First-principles data

Crystal; Space group; System; Theory; Remark; Result
monoclinic ZrO2; P21/c; Co interstitial defect; DFT (r2SCAN); -; "distance from the Co atom to its nearest neighbour, O (charge +4) 1.77 Å; distance from the Co atom to its nearest neighbour, O (charge +3) 1.82 Å; distance from the Co atom to its nearest neighbour, O (charge +2) 1.87 Å; distance from the Co atom to its nearest neighbour, O (charge 0) 1.90 Å; distance from the Co atom to its nearest neighbour, O (charge -1) 1.88 Å"
tausonite (SrTiO3); -; Co interstitial defect; hybrid DFT (HSE06); -; "distance from the Co atom to its nearest neighbour, O (charge +5) 1.74 Å; distance from the Co atom to its nearest neighbour, O (charge +3) 1.79 Å; distance from the Co atom to its nearest neighbour, O (charge +2) 1.83 Å; distance from the Co atom to its nearest neighbour, O (charge +1) 1.93 Å"
alpha-SnO; P4/nmm; interstitial Co; hybrid DFT (HSE06); this charge state isn't settled; distance from the Co atom to its nearest neighbour, O (charge +1) 2.04 Å
ZnInGaO4; R3m; Zn-site Co; hybrid DFT (HSE06); -; "distance from the Co atom to its nearest neighbour, O (charge +2) 1.81 Å; displacement of the Co atom from the lattice site (charge +2) 0.02 Å; distance from the Co atom to its nearest neighbour, O (charge +1) 1.86 Å; displacement of the Co atom from the lattice site (charge +1) 0.10 Å; distance from the Co atom to its nearest neighbour, O (charge 0) 2.00 Å; displacement of the Co atom from the lattice site (charge 0) 0.07 Å"
rutile SnO2; -; Co interstitial defect; DD-RSH-CAM; this charge state isn't settled; "distance from the Co atom to its nearest neighbour, O (charge +3) 1.82 Å; distance from the Co atom to its nearest neighbour, O (charge +2) 1.91 Å"
tetragonal PbTiO3; P4mm; Co on Pb's site; DFT (r2SCAN); this charge state isn't settled; "distance from the Co atom to its nearest neighbour, O (charge 0) 2.00 Å; displacement of the Co atom from the lattice site (charge 0) 0.92 Å; distance from the Co atom to its nearest neighbour, O (charge -1) 1.95 Å; displacement of the Co atom from the lattice site (charge -1) 1.53 Å"
tetragonal BaTiO3; P4mm; Co on Ti's site; DD-RSH-CAM; the perfect host is probably unstable at 0 K; "distance from the Co atom to its nearest neighbour, O (charge -1) 1.93 Å; displacement of the Co atom from the lattice site (charge -1) 0.02 Å; distance from the Co atom to its nearest neighbour, O (charge -2) 2.11 Å; displacement of the Co atom from the lattice site (charge -2) 0.09 Å; distance from the Co atom to its nearest neighbour, O (charge -3) 2.11 Å; displacement of the Co atom from the lattice site (charge -3) 0.06 Å"
MgO; -; Mg-site Co; hybrid DFT (HSE06); -; "distance from the Co atom to its nearest neighbour, O (charge +2) 1.91 Å; displacement of the Co atom from the lattice site (charge +2) 0.01 Å; distance from the Co atom to its nearest neighbour, O (charge +1) 1.97 Å; displacement of the Co atom from the lattice site (charge +1) 0.00 Å; distance from the Co atom to its nearest neighbour, O (charge 0) 2.12 Å; displacement of the Co atom from the lattice site (charge 0) 0.00 Å"
HfZrO4; Cmmm; Zr-site Co; DFT (r2SCAN); -; "distance from the Co atom to its nearest neighbour, O (charge +2) 1.90 Å; displacement of the Co atom from the lattice site (charge +2) 0.00 Å; distance from the Co atom to its nearest neighbour, O (charge +1) 1.89 Å; displacement of the Co atom from the lattice site (charge +1) 0.01 Å; distance from the Co atom to its nearest neighbour, O (charge -2) 2.13 Å; displacement of the Co atom from the lattice site (charge -2) 0.00 Å"
ZnO; -; Zn-site Co; DFT (r2SCAN); -; "distance from the Co atom to its nearest neighbour, O (charge +1) 1.88 Å; displacement of the Co atom from the lattice site (charge +1) 0.02 Å; distance from the Co atom to its nearest neighbour, O (charge 0) 1.97 Å; displacement of the Co atom from the lattice site (charge 0) 0.00 Å"
Si2ON2; Cmc21; Co on Si's site; DFT (r2SCAN); -; "distance from the Co atom to its nearest neighbour, O (charge -2) 1.86 Å; displacement of the Co atom from the lattice site (charge -2) 0.13 Å"
bixbyite In2O3; -; Co interstitial defect; hybrid DFT (HSE06); -; "distance from the Co atom to its nearest neighbour, O (charge +3) 1.95 Å; distance from the Co atom to its nearest neighbour, O (charge +2) 2.12 Å"
monoclinic HfO2; -; Co interstitial defect; DD-RSH-CAM; this charge state isn't settled; "distance from the Co atom to its nearest neighbour, O (charge +5) 1.82 Å; distance from the Co atom to its nearest neighbour, O (charge +3) 1.81 Å; distance from the Co atom to its nearest neighbour, O (charge +2) 1.93 Å; distance from the Co atom to its nearest neighbour, O (charge +1) 1.99 Å; distance from the Co atom to its nearest neighbour, O (charge 0) 1.95 Å; distance from the Co atom to its nearest neighbour, O (charge -1) 1.99 Å"